Simulation summary

formula	symmetry	theory	remark	magnetic moment per atom [μB per atom]
magnesium aluminum antimonide MgAlSb	R$\bar{3}$m	r²SCAN+rVV10	-	0.00
MnTe2O5	P42/nbc	r²SCAN+U	-	0.00
Ti3Pt	Pm-3n	DFT-r2SCAN	the magnetic order is undecided	0.12
BaCo$_{3}$(P$_{2}$O$_{7}$)$_{2}$	P2$_{1}$/c	r²SCAN+U	-	0.00